Compound; Symmetry; System; Method; Remark; Result
monoclinic ordered PdNiGe0.5Si1.5; Pm; -; DFT (r2SCAN); -; electronic density of states near the Fermi level (within about 0.4 eV) 0.288 states/eV per atom
trigonal Mo1 S4 V1; P-3m1; substitutional P impurity at the S site (site 3 of 4), 4.17% P; optB86b-vdW; -; "electronic density of states near the Fermi level (within about 0.4 eV) 0.340 states/eV per atom; spin polarisation near the Fermi level -6.77 %; M_tot per cell 4.074 μB; largest on-site spin moment 0.628 μB"
tetragonal Bi1 O2 Y2; I4/mmm; -; r2SCAN+SOC; -; electronic density of states near the Fermi level (within about 0.4 eV) 0.128 states/eV per atom
tetragonal Ag1 Al2 Co1; P4/mmm; under -3% of biaxial strain in the (001) plane (on the ordered crystal's own axes); DFT (PBEsol); -; "electronic density of states near the Fermi level (within about 0.4 eV) 0.405 states/eV per atom; spin polarisation near the Fermi level 11.07 %; largest on-site spin moment 0.362 μB"
Nb4CP3; P3m1; neutral C vacancy (site 2 of 2), 48-atom cell; DFT-LDA; -; electronic density of states near the Fermi level (within about 0.4 eV) 0.514 states/eV per atom
monoclinic Pt3 S2 Se4; C2/m; -; PBE+D3(BJ); doubtful: the average over energy may be far from the value at the Fermi level itself, and can even change the other way; electronic density of states near the Fermi level (within about 0.4 eV) 0.221 states/eV per atom
hexagonal Hf1 N2 W1; P-6m2; -; DFT (PBE); -; electronic density of states near the Fermi level (within about 0.4 eV) 0.394 states/eV per atom
trigonal Au1 Cu1 Sn2; P3m1; substitutional Bi impurity at the Sn site (site 2 of 6), 16.7% Bi; PBE+D3; doubtful; electronic density of states near the Fermi level (within about 0.4 eV) 0.374 states/eV per atom
GdCo3Ni2; Cmmm; -; rSCAN; not the ground state; "electronic density of states near the Fermi level (within about 0.4 eV) 0.948 states/eV per atom; spin polarisation near the Fermi level -66.02 %; largest on-site spin moment 6.654 μB"
tetragonal ordered Sn0.625Ge0.125Si0.25; I-42m; -; DFT (PBEsol); -; "electronic density of states near the Fermi level (within about 0.4 eV) 0.059 states/eV per atom; highest Gamma-point phonon wavenumber of the calculated cell 322.6 1/cm; ΔH_mix relative to Ge3Si (P-4m2) and Sn3Si (P-4m2) 8.180 meV/atom"
α-cobalt metal; P63/mmc; substitutional Au atom, 1 in 36; DFT (PBEsol); -; "electronic density of states near the Fermi level (within about 0.4 eV) 0.945 states/eV per atom; spin polarisation near the Fermi level -53.64 %; M_tot per cell 56.31 μB; largest on-site spin moment 1.685 μB"
rhombohedral ordered In0.5Ga0.5P; R-3m; substitutional O impurity at the P site, 1 in 14; DFT (PBEsol); -; electronic density of states near the Fermi level (within about 0.4 eV) 0.407 states/eV per atom
Nb8CN5; C222; -; DFT (PBEsol); -; electronic density of states near the Fermi level (within about 0.4 eV) 0.417 states/eV per atom
orthorhombic Hf1 O4 V1; Cmmm; substitutional Ta impurity at the Hf site, 1 in 4; DFT (PBEsol); doubtful; "electronic density of states near the Fermi level (within about 0.4 eV) 0.462 states/eV per atom; spin polarisation near the Fermi level 99.72 %"
rhombohedral C1 Hf1 N1 Nb1; R3m; neutral antisite Nb on the Hf sublattice, 28-atom cell; DFT (PBE); -; electronic density of states near the Fermi level (within about 0.4 eV) 0.309 states/eV per atom
hexagonal Mo1 S4 Ti1; P-6m2; substitutional Sc impurity at the Ti site, 1 in 4; rev-vdW-DF2; -; electronic density of states near the Fermi level (within about 0.4 eV) 0.173 states/eV per atom
Sn5Si9; Cm; -; DFT (r2SCAN); -; electronic density of states near the Fermi level (within about 0.4 eV) 0.047 states/eV per atom
gray arsenic; R-3m; -; PBEsol+D3(BJ); doubtful; electronic density of states near the Fermi level (within about 0.4 eV) 0.118 states/eV per atom
trigonal C1 Ge3; P3m1; neutral Ge vacancy (next to 3 C), 36-atom cell; DFT (PBE); -; electronic density of states near the Fermi level (within about 0.4 eV) 0.199 states/eV per atom
tetragonal Ag1 Cu1 In4; I422; substitutional Mg impurity at the Ag site, 12.5% Mg; DFT (r2SCAN); doubtful; electronic density of states near the Fermi level (within about 0.4 eV) 0.394 states/eV per atom
orthorhombic Nb3 W1; Pmmm; substitutional Ta impurity at the Nb site (site 2 of 3), under -0.8% of biaxial strain in the (100) plane ({110} on the underlying cubic axes), 1 in 24; DFT (PBEsol); -; electronic density of states near the Fermi level (within about 0.4 eV) 0.982 states/eV per atom
tetragonal Mo4 Ta1; I4/m; substitutional Hf impurity at the Ta site, 1 in 5; DFT-LDA; -; electronic density of states near the Fermi level (within about 0.4 eV) 0.524 states/eV per atom
monoclinic Pd1 Pt1 Te2; P21/m; -; DFT (PBEsol); -; electronic density of states near the Fermi level (within about 0.4 eV) 0.486 states/eV per atom
orthorhombic Co2 Ni1 Si2 V1; Pmn21; -; rVV10; -; electronic density of states near the Fermi level (within about 0.4 eV) 0.989 states/eV per atom
ScNi2; Fd-3m; Ca substituting for Sc, 1 in 8; DFT (PBEsol); -; electronic density of states near the Fermi level (within about 0.4 eV) 0.792 states/eV per atom
WMoSi4; Cmmm; neutral W vacancy, 36-atom cell; DFT (PBE); -; electronic density of states near the Fermi level (within about 0.4 eV) 0.121 states/eV per atom
CuPt-type PtAg; -; substitutional Li impurity at the Ag site, 25% Li; DFT-LDA; -; electronic density of states near the Fermi level (within about 0.4 eV) 0.410 states/eV per atom
tetragonal Ir3 V1; I4/mmm; substitutional Ag impurity at the Ir site (site 2 of 2), 1 in 24; DFT (PBEsol); -; electronic density of states near the Fermi level (within about 0.4 eV) 0.773 states/eV per atom
hexagonal Cu1 P1 Sr1; P63/mmc; substitutional S impurity at the P site, 1 in 8; revPBE; doubtful; electronic density of states near the Fermi level (within about 0.4 eV) 0.216 states/eV per atom
orthorhombic Al3 Mg1; Cmmm; neutral antisite Al on the Mg sublattice, 32-atom cell; DFT (r2SCAN); doubtful: the k-mesh, or the interpolation on it, may be too coarse; electronic density of states near the Fermi level (within about 0.4 eV) 0.322 states/eV per atom
Ti5Nb; P6/mmm; -; DFT (PBE); -; electronic density of states near the Fermi level (within about 0.4 eV) 1.338 states/eV per atom
In3PSb2; P3m1; -; DFT (PBEsol); -; electronic density of states near the Fermi level (within about 0.4 eV) 0.068 states/eV per atom